DFT results

Calculations on YIn on GaN(0001) with r2SCAN yield a specific interfacial energy of -0.26 J m-2. With r2SCAN, we obtain for the interface between V3Pt and InP(110) a specific interfacial energy of 0.88 J m-2. Calculations on the interface between VP4 and InAs(110) with r2SCAN yield a specific interfacial energy of 0.98 J m-2. Calculations on the interface between Ni2Si and Si(110), with segregated Ge with r2SCAN yield a specific interfacial energy of 1.04 J m-2. Calculations on the interface between Tm and GaSb(110) with r2SCAN yield a specific interfacial energy of -2.38 J m-2. With r2SCAN, we obtain for the interface between Hf2Ni and AlGaN2(000-1) a specific interfacial energy of -1.25 J m-2. With r2SCAN, we obtain for V2C on 3C-SiC(110) a specific interfacial energy of 2.42 J m-2. Calculations on the interface between CuGa2 and 6H-SiC(0001) with r2SCAN yield a specific interfacial energy of 1.03 J m-2. With r2SCAN, we obtain for the interface between ScNi2Ga and Si(001) a specific interfacial energy of 0.02 J m-2. With r2SCAN, we obtain for the interface between CrB and Si(001) a specific interfacial energy of 1.83 J m-2. Calculations on Zn on Si(110) with r2SCAN yield a specific interfacial energy of 0.85 J m-2. With r2SCAN, we obtain for the interface between Ti2Ga3 and H-terminated diamond(110) a specific interfacial energy of 0.76 J m-2. Calculations on the interface between ZrOs and GaP(001) with r2SCAN yield a specific interfacial energy of 0.47 J m-2. With r2SCAN, we obtain for the interface between NiSb and diamond(111) a specific interfacial energy of 3.86 J m-2. With r2SCAN, we obtain for the interface between PtGa2 and c-BN(001) a specific interfacial energy of 4.38 J m-2. With r2SCAN, we obtain for TiOs on AlGaN2(0001) a specific interfacial energy of 1.77 J m-2. With r2SCAN, we obtain for the interface between Ru2P and Ge(111) a specific interfacial energy of 0.70 J m-2. With r2SCAN, we obtain for the interface between Mo3Si and Si(001), with segregated Sb a specific interfacial energy of 1.45 J m-2. With r2SCAN, we obtain for Ho on 6H-SiC(0001) a specific interfacial energy of 0.21 J m-2. With r2SCAN, we obtain for the interface between AuCu and AlSb(001) a specific interfacial energy of 0.36 J m-2. Calculations on the interface between V and ZnSe(001) with r2SCAN yield a specific interfacial energy of 0.52 J m-2. Calculations on TiH2 on ZnO(0001) with r2SCAN yield a specific interfacial energy of -2.48 J m-2. Calculations on the interface between ZrC and Si(110) with r2SCAN yield a specific interfacial energy of 1.07 J m-2. Calculations on the interface between Mo3Si and Si(110), with segregated Zn with r2SCAN yield a specific interfacial energy of 1.28 J m-2.